{"formula": "anatase TiO2", "sg": "I41/amd", "case": "Y on Ti's site, net spin 2 μB at charge +1 and 1 μB at charge 0", "xc": "r²SCAN", "remark": "the same atoms are lower as another defect; such energies were too low in their lab check", "vertical emission energy if radiative (electron capture at charge +1) [eV]": 1.21}
{"formula": "monoclinic HfO2", "sg": "P21/c", "case": "Ti on Hf's site next to interstitial N, net spin 0 μB at charge +3 and 1 μB at charge +2, in a metastable form at charge +2", "xc": "r²SCAN", "remark": "it has rearranged away from the named sites; the host also self-traps holes; such energies were too low in their lab check", "vertical emission energy if radiative (hole capture at charge +2) [eV]": 1.79, "vertical photoionization energy (hole release from charge +3) [eV]": 3.66}
{"formula": "beta-Si3N4", "sg": "P63/m", "case": "C on Si's site next to Ti on Si's site, net spin 1 μB at charge +1 and 0 μB at charge 0, in a metastable form at charge +1", "xc": "HSE06", "remark": "such energies were too low in their lab check", "vertical emission energy if radiative (electron capture at charge +1) [eV]": 4.87, "vertical photoionization energy (hole release from charge +1) [eV]": 0.90}
{"formula": "monoclinic InGaZnO4", "sg": "P2/m, No. 10", "case": "complex formed by antisite Zn on the Ga sublattice and antisite Ga on the Zn sublattice, ordered cations, spin moment of 1 μB in the +1 charge state and 0 μB in the 0 charge state, with the 0 state in a metastable geometry", "xc": "HSE06", "remark": "such energies were too low in their lab check", "vertical emission energy if radiative (electron capture at charge +1) [eV]": 1.70, "vertical photoionization energy (hole release from charge +1) [eV]": 1.32}
{"formula": "cubic AlAs", "case": "antisite Al on the As sublattice, total magnetic moment 2 μB for q = 0 and 1 μB for q = -1", "xc": "HISS", "remark": "such values missed their lab check", "vertical emission energy if radiative (electron capture at charge 0) [eV]": 0.67, "vertical photoionization energy (electron release from charge -1) [eV]": 1.31, "vertical emission energy if radiative (hole capture at charge -1) [eV]": 1.06, "vertical photoionization energy (hole release from charge 0) [eV]": 1.70}
{"formula": "beta-Ga2O3", "case": "vanadium dopant on a Ga site, Ga site with 4 O ligands, mean bond length 1.84 Å, net spin moment 0 μB when the charge is +2 and 1 μB when it is +1, metastable geometry at charge +1", "xc": "HSE06", "remark": "the host also self-traps holes; such energies were too low in their lab check", "vertical emission energy if radiative (hole capture at charge +1) [eV]": 0.65, "vertical photoionization energy (hole release from charge +2) [eV]": 3.25}
{"formula": "diamond cubic Si", "case": "complex formed by a native Si interstitial and a substitutional Bi atom, total spin moment of 0 μB in the +1 charge state and 1 μB in the 0 charge state, with a metastable structure in the 0 charge state", "xc": "DD-r²SCAN", "remark": "such values missed their lab check", "vertical emission energy if radiative (electron capture at charge +1) [eV]": 0.17, "vertical photoionization energy (electron release from charge 0) [eV]": 0.32, "vertical emission energy if radiative (hole capture at charge 0) [eV]": 0.83, "vertical photoionization energy (hole release from charge +1) [eV]": 0.97}
{"formula": "4H-SiC", "sg": "P63mc", "case": "Ga on Si's site next to vanadium (V, which isn't a vacancy) on Si's site, on the hexagonal site of Si and the quasi-cubic site of Si, net spin 1 μB at charge -1 and 2 μB at charge -2", "xc": "HSE06", "remark": "the pair isn't bound at some charges; such energies were too low in their lab check", "vertical emission energy if radiative (electron capture at charge -1) [eV]": 0.18, "vertical photoionization energy (electron release from charge -2) [eV]": 0.96, "vertical emission energy if radiative (hole capture at charge -2) [eV]": 2.18, "vertical photoionization energy (hole release from charge -1) [eV]": 2.96}
{"formula": "HfZrO4", "sg": "Pc, No. 7", "case": "C dopant on an O site, initially on an O site coordinated by 2 Hf + 2 Zr (mean bond 2.19 Å), after trapping an electron on an O site with 2 Hf + 2 Zr (mean bond 2.19 Å), magnetic moment 0 μB for q = +4 and 1 μB for q = +3, q = +3 in its metastable geometry", "xc": "HISS", "remark": "it has rearranged away from the named sites; the host also self-traps holes; such values missed their lab check", "vertical emission energy if radiative (hole capture at charge +3) [eV]": 3.53, "vertical photoionization energy (hole release from charge +4) [eV]": 6.15}
{"formula": "tetragonal SrTiO3", "case": "Hg dopant on a Ti site, total magnetic moment 0 μB for q = +2 and 1 μB for q = +1", "xc": "DD-r²SCAN", "remark": "one charge is never the lowest (negative U); depends on the cell's size; may include a distortion of the host itself; such values missed their lab check", "vertical emission energy if radiative (electron capture at charge +2) [eV]": 1.21, "vertical photoionization energy (electron release from charge +1) [eV]": 3.54, "vertical emission energy if radiative (hole capture at charge +1) [eV]": 0.21, "vertical photoionization energy (hole release from charge +2) [eV]": 2.54}
{"formula": "cubic BAs", "sg": "F-43m, No. 216", "case": "Bi dopant on a B site, total magnetic moment 0 μB for q = +2 and 1 μB for q = +1", "xc": "HSE06", "remark": "such energies were too low in their lab check", "vertical emission energy if radiative (electron capture at charge +2) [eV]": 1.11, "vertical photoionization energy (electron release from charge +1) [eV]": 1.28, "vertical emission energy if radiative (hole capture at charge +1) [eV]": 0.55, "vertical photoionization energy (hole release from charge +2) [eV]": 0.71}
{"formula": "α-quartz SiO2", "case": "complex formed by a vacancy on the Si sublattice and a Zr dopant on a Si site, total magnetic moment 1 μB for q = -1 and 0 μB for q = -2", "xc": "r²SCAN", "remark": "the same atoms are lower as another defect; it has rearranged away from the named sites; such energies were too low in their lab check", "vertical emission energy if radiative (electron capture at charge -1) [eV]": 1.51, "vertical photoionization energy (electron release from charge -2) [eV]": 4.54, "vertical emission energy if radiative (hole capture at charge -2) [eV]": 2.07, "vertical photoionization energy (hole release from charge -1) [eV]": 5.10}
{"formula": "hexagonal GeO2", "case": "B dopant on a Ge site, total spin moment of 2 μB in the +1 charge state and 1 μB in the 0 charge state, with a metastable structure in the +1 charge state", "xc": "HSE06", "remark": "the same atoms are lower as another defect; such energies were too low in their lab check", "vertical emission energy if radiative (electron capture at charge +1) [eV]": 3.85, "vertical photoionization energy (hole release from charge +1) [eV]": 1.73}
{"formula": "cuprite (Cu2O)", "case": "Zn dopant on a Cu site, total magnetic moment 0 μB for q = +1 and 1 μB for q = 0", "xc": "HISS", "remark": "such values missed their lab check", "vertical emission energy if radiative (electron capture at charge +1) [eV]": 0.52, "vertical photoionization energy (electron release from charge 0) [eV]": 1.41, "vertical emission energy if radiative (hole capture at charge 0) [eV]": 1.45, "vertical photoionization energy (hole release from charge +1) [eV]": 2.33}
{"formula": "BN", "sg": "F-43m", "case": "interstitial N, net spin 1 μB at charge 0 and 0 μB at charge -1", "xc": "DD-r²SCAN", "remark": "such values missed their lab check", "vertical emission energy if radiative (electron capture at charge 0) [eV]": 2.21, "vertical photoionization energy (electron release from charge -1) [eV]": 3.60, "vertical emission energy if radiative (hole capture at charge -1) [eV]": 3.08, "vertical photoionization energy (hole release from charge 0) [eV]": 4.47}
{"formula": "bixbyite In2O3", "case": "complex formed by a vacancy on the In sublattice and a Ga dopant on an In site, first In site 6-coordinate by O, mean 2.19 Å, second In site 6-coordinate by O, mean 2.19 Å, spin-only moments 1 μB (charge 0) and 0 μB (charge -1)", "xc": "r²SCAN", "remark": "a lower electronic state was found; the host also self-traps holes; such energies were too low in their lab check", "vertical emission energy if radiative (hole capture at charge -1) [eV]": 0.43}